Formula	Space group	Case	Functional	Remark	Result
α-cristobalite SiO2(101) with 4.9 single silanols per nm²	-	surface O atom (bonded to Si, and to Ga of the adsorbate; 0.3 Å below the adsorbate-free surface's top heavy atom) beside the adsorbed product of the step O-Ga(NMe2)2* + H → O-Ga(NMe2)* + HNMe2 (earlier: Ga(NMe2)3 monomer binds at O-H and loses NMe2 as HNMe2), coverage 0.61 per nm²	r²SCAN ΔSCF on r²SCAN+rVV10 geometries	its lab check passed, but had no case like this; the product may have lower forms	core-level O 1s binding energy (from the vacuum level of the adsorbate-free surface, calibrated to one measured line) 536.49 eV; core-level O 1s binding-energy shift (relative to the substrate's own line) -1.48 eV; initial-state part of the O 1s shift (relative to the substrate's own line) -0.83 eV; final-state (screening) part of the O 1s shift (relative to the substrate's own line) -0.65 eV
rock-salt MgO	-	Hf replacing Mg, charge +1, spin 1/2, about D4h symmetry, nucleus: Mg with 6 O at 2.08 to 2.14 Å, 3.02 Å from the atom with the most spin, mean of 4 alike	r²SCAN on HSE06 geometries	-	quadrupole coupling eQVzz/h of ²⁵Mg 1.09 MHz; net spin on the atom (in its Voronoi cell) 0.010 electrons
amorphous In-Ga-O with In:Ga = 1:2	-	In atom (neighbours O at 2.01, 2.05, 2.10, 2.20, 2.23 and 2.59 Å; nearest metal In at 3.07 Å), melt-quench model no. 3, without defects	DFT-r2SCAN	not checked against measurements; a learned potential made the glass	initial-state In 1s binding-energy shift (relative to its element's mean in the defect-free film) 0.01 eV
Si<sub>2</sub>CN<sub>4</sub>	Aea2	Sc replacing C	DD-RSH-CAM	less sure for a partly filled d or f shell; the carriers may be the host's own; a charge may not be stable; this method missed its lab check	transition level above valence band (-1/-2) 5.37 eV; transition level below conduction band (-1/-2) 2.09 eV